crystal, symmetry, system, method, result, measured
ZnSi₄P₄Br₂, "Pm, No. 6", -, r²SCAN+rVV10, density 3.22 g/cm³; energy above competing phases 74 meV/atom; cohesive energy 3.80 eV/atom, -
Mo5SiB2, I4/mcm, no spin, DFT-r2SCAN, density 8.74 g/cm³; cohesive energy 6.07 eV/atom; states at Fermi level 0.57 per eV per atom, "Mo5SiB2 (T2, tetragonal D8, I4/mcm): density 8.8 g/cm³"
FeCoNi, "Imm2, No. 44", -, DFT-r2SCAN, density 8.70 g/cm³; energy above competing phases 147 meV/atom; cohesive energy 4.69 eV/atom; states at Fermi level 0.75 per eV per atom, -
ordered Cs₀.₅Rb₀.₅H, "R-3m, No. 166", -, r²SCAN+rVV10, density 3.19 g/cm³; energy above competing phases 7 meV/atom; cohesive energy 1.85 eV/atom, -
Li2MnAlTe4, I-4, -, DFT-PBE, density 4.13 g/cm³; energy above competing phases 92 meV/atom; cohesive energy 3.05 eV/atom; states at Fermi level 0.37 per eV per atom, -
La2Cu2Br, P-6m2, no spin, DFT-r2SCAN, density 6.17 g/cm³; cohesive energy 4.18 eV/atom; states at Fermi level 0.62 per eV per atom, -
Ga2Te3, Cc, -, DFT-r2SCAN, density 5.41 g/cm³; energy above competing phases -3 meV/atom; cohesive energy 2.90 eV/atom, "Ga2Te3 (F-43m): cohesive energy 3.04 eV per atom (heats of formation); Ga2Te3 (α, F-43m): density 5.57 g/cm³ (300 K)"
Th₂CCl₂, "P-3m1, No. 164", -, r²SCAN+rVV10, density 7.51 g/cm³; energy above competing phases -82 meV/atom; cohesive energy 6.28 eV/atom; states at Fermi level 0.24 per eV per atom, -
Be₅Cl₆F₄, "I-4, No. 82", -, DFT-r2SCAN, density 1.59 g/cm³; energy above competing phases 6 meV/atom; cohesive energy 4.38 eV/atom, -
NaGd5S8, I-4, -, DFT-PBE, density 5.92 g/cm³; cohesive energy 5.15 eV/atom, -
PtTh2F2, P-3m1, -, r²SCAN+rVV10, density 11.15 g/cm³; energy above competing phases 124 meV/atom; cohesive energy 6.73 eV/atom; states at Fermi level 0.45 per eV per atom, -
CuBe₂AlSe₄, "I-42m, No. 121", -, DFT-r2SCAN, density 4.55 g/cm³; energy above competing phases 25 meV/atom; cohesive energy 3.97 eV/atom, -
fluorite ThO₂, -, -, DFT-r2SCAN, density 9.97 g/cm³; energy above competing phases -367 meV/atom; cohesive energy 8.05 eV/atom, "density 10 g/cm³ (face-centred cubic), cohesive energy 7.95 eV per atom (cubic, atomization enthalpy at 298 K, thermochemical cycle)"
α-NaOH, -, -, DFT-r2SCAN, density 2.11 g/cm³; energy above competing phases 9 meV/atom; cohesive energy 3.52 eV/atom, "density 2.03 g/cm³, cohesive energy 999.75 kJ/mol, or 3.4539 eV per atom (298 K)"
ordered In₀.₅Ga₀.₅Br, "Pmma, No. 51", -, r²SCAN+rVV10, density 4.95 g/cm³; energy above competing phases 79 meV/atom; cohesive energy 2.78 eV/atom, -
DyBi2O4I, P4/mmm, -, DFT-PBE, density 8.45 g/cm³; energy above competing phases -45 meV/atom, -
Ga₂ZrTe₄, "P-3m1, No. 164", -, DFT-r2SCAN, density 5.47 g/cm³; energy above competing phases 6 meV/atom, -
KNaCoO₃, "C2/c, No. 15", -, r²SCAN+U, density 3.52 g/cm³; energy above competing phases 31 meV/atom, -
K₂TiO₃, "Cmc2₁, No. 36", spin polarisation off, r²SCAN+U, density 2.52 g/cm³, K2TiO3 (Cmcm): density 3.1 g/cm³
SbCl₅·H₂O, "P1, No. 1", -, optB86b-vdW, density 2.61 g/cm³, -
KMnPO₄·H₂O, "Pmn2₁, No. 31", -, r²SCAN+U+rVV10, density 3.05 g/cm³; energy above competing phases -14 meV/atom, -
LiNdSe₂, "P3m1, No. 156", -, r²SCAN+rVV10, density 4.76 g/cm³; energy above competing phases 35 meV/atom, -
KAuO, "I4/mmm, No. 139", -, DFT-PBE, density 6.11 g/cm³; energy above competing phases -70 meV/atom; cohesive energy 3.22 eV/atom, -
EuGd₂O₄Br, "P4/mmm, No. 123", -, DFT-PBE, density 6.91 g/cm³; energy above competing phases 99 meV/atom; cohesive energy 5.88 eV/atom, -
SrY₂O₄, "Cmcm, No. 63", -, DFT-r2SCAN, density 5.26 g/cm³; energy above competing phases 32 meV/atom; cohesive energy 6.65 eV/atom, "SrY2O4 (Pnma): density 5.28 g/cm³ (polycrystal, 298 K, 98.8% dense, geometric measurement)"
ThV₆Sn₆, "P6/mmm, No. 191", -, r²SCAN+rVV10, density 8.56 g/cm³; energy above competing phases 28 meV/atom; cohesive energy 4.62 eV/atom; states at Fermi level 0.47 per eV per atom, -
K₂Ag(CN)₂, "P-1, No. 2", -, DFT-r2SCAN, density 1.98 g/cm³; cohesive energy 4.29 eV/atom, -
monoclinic TiO, -, spin polarisation off, r²SCAN+U, density 4.91 g/cm³; states at Fermi level 0.193 per eV per atom, "TiO (α, monoclinic, C2/m): density 4.93 g/cm³ (theoretical density)"
RaFeF₅, "P2₁, No. 4", -, r²SCAN+U, density 5.99 g/cm³, -
BaOs₂O₆, "P-31m, No. 162", -, DFT-r2SCAN, density 7.42 g/cm³; cohesive energy 5.59 eV/atom, -
PbSbF₇, "P-1, No. 2", -, r²SCAN+rVV10, density 6.31 g/cm³; cohesive energy 3.96 eV/atom, -
LiLu₅S₈, "C2/m, No. 12", -, DFT-r2SCAN, density 5.96 g/cm³; energy above competing phases 29 meV/atom; cohesive energy 5.58 eV/atom, -